Calculated properties

| crystal | system | method | remark | theoretical band gap Eg (counting any defect levels) [eV] |
|---|---|---|---|---|
| polar orthorhombic (Pca21) HfO2 with Al on 6.25% of the cation sites and compensating vacancies on 1.56% of the O sites | stress-free, one quasi-random Hf30Al2O63 cell | DFT-PBEsol | not checked against measurements | 3.78 |